Crystal, Space group, Theory, Result
alloy Ir₀.₂₅Rh₀.₇₅ with atoms randomly distributed on an fcc lattice, -, r2SCAN meta-GGA, mean Bader charge of Ir -0.11 e; mean Bader charge of Rh 0.04 e
IrO₂, P4₂/mnm, r2SCAN meta-GGA, mean Bader charge of Ir 1.86 e; mean Bader charge of O -0.93 e
IrAl, Pm-3m, r2SCAN meta-GGA, mean Bader charge of Ir -2.25 e; mean Bader charge of Al 2.25 e
alloy Ir₀.₇₅Pt₀.₂₅ with atoms randomly distributed on an fcc lattice, -, r2SCAN meta-GGA, mean Bader charge of Ir 0.04 e; mean Bader charge of Pt -0.13 e